| compound | symmetry | functional | theoretical smallest valence-to-conduction band gap at the same k-point [eV] |
|---|---|---|---|
| C10Br8N2 | P21/c | evGW0@r²SCAN | 4.933 |
| Cd2Be3S3Se2 | Imm2 | r²SCAN | 2.266 |